* Ru(0001) with one hcp-bound O atom per four top-layer Ru atoms (2×2 periodicity), intact adsorbed NiCp2, adsorbate coverage of 0.99 per nm²: r2SCAN on r2SCAN+rVV10 geometries (remark: partly dissociated, with a bond stretched by over 18%) work function after adsorption 4.35 eV
* clean Pt(111) surface, reacted Si2Cl6 (split into Cl3Si (on Pt), Cl2Si (on Pt) and Cl (on Pt)), adsorbate coverage of 0.94 per nm²: r2SCAN on r2SCAN+rVV10 geometries (remark: other products may be lower) work function after adsorption 5.70 eV
* NH-terminated TiN(111) (1 ML of NH on the sites of the next N layer), reacted SF6 (split into F4S (with no bond to the surface) and 2 × F (on Ti)), adsorbate coverage of 1.08 per nm²: r2SCAN on r2SCAN+rVV10 geometries (remark: an idealized termination; other products may be lower) work function after adsorption 4.29 eV